Crystal, System, Theory, Remark, Preferred charge state for a Fermi level at the Si valence-band edge [e], "q(EF = EC), Si [e]"
interstitial hydrogen near the interface between SiO2 and Si(001), "0.5 Å deep in the Si from interface 1, bonds to 2 Si at charge +1 vs. 1 Si at charge -1", TASK, one site in one model; shallow levels aren't counted; its depth differs with its charge, 1, -1